## AuBiOSe (Cmme), at the lattice parameters of AuBiOS
OFR2 results
density of states within about 0.2 eV of the Fermi energy: 0.039 states/eV per atom